First-principles data

r2SCAN+rVV10 with independent particles and HSE06's gap, at 2000 nm predicts that PdSeS in P2_1, No. 4 (gap: HSE06, wavelength: 2000, thickness: 500) has a sub-direct-gap refractive index n(2000 nm) of 3.38 and a Δn at 2000 nm (for hν < direct Eg) of 0.938.